Simulation summary

Crystal & Case & Functional & Remark & log10 of the equilibrium fractional coverage by the intact molecule at 250 °C, ignoring reactions \\
\hline
amorphous Si3N4 with 4.3 NH2 and 4.3 NH per nm² & Mo(CO)6 adsorbed on a full inhibitor layer of HCOOH (bound by HCOOH + NH2* → CHO2* + NH3; 4.3 per nm²), less one molecule per cell,, 1.16 nm² cell, gas at 10 Pa & transition-state theory on HSE06-D3(BJ)//r²SCAN+rVV10 & not checked against measurements; one patch of a glass that a learned potential made; the slab has a lower form; with estimated vibrations & -6.6 \\
dried a-SiO2 with strained, exposed Si sites and 1.4 free OH/nm² & HfCl4 adsorbed on a full inhibitor layer of aniline (bound by aniline → C6H6N* + H*; 1.4 per nm²), 1.45 nm² cell, gas at 10 Pa & transition-state theory on optB88-vdW//r²SCAN+rVV10 & not checked against measurements; one patch of a glass that a learned potential made; the slab has a lower form; with estimated vibrations & -2.5 \\
W(110) (clean surface) & tetrakis(dimethylamido)hafnium adsorbed on a full inhibitor layer of pyridine (bound by pyridine → C5H4N* + ½ H2; 4.7 per nm²), 1.48 nm² cell, gas at 10 Pa & transition-state theory on rev-vdW-DF2//r²SCAN+rVV10 & not checked against measurements; with estimated vibrations & -10.5 \\
bare a-Al2O3 & MoOCl4 adsorbed, 1.11 nm² cell, gas at 10 Pa & transition-state theory on r²SCAN+rVV10 & one patch of a glass that a learned potential made; the adsorbed molecule has a nearly broken bond & 0.0 \\
Ru(0001) (clean surface) & bis(ethylcyclopentadienyl)ruthenium adsorbed on a full inhibitor layer of benzotriazole (bound by benzotriazole → C6H5N3*; 1.9 per nm²), 1.57 nm² cell, gas at 10 Pa & transition-state theory on r²SCAN+rVV10 & not checked against measurements; with estimated vibrations & -4.1 \\